With HSEsol, we obtain for CaIn2P2 [P63/mmc] a calculated direct band gap of 1.36 eV, a crystal density of 4.58 g/cc and an energy relative to the most stable decomposition products of -59 meV atom⁻¹.
With r²SCAN+U, we obtain for hexagonal VO [P6₃/mmc] a calculated direct band gap of 2.54 eV.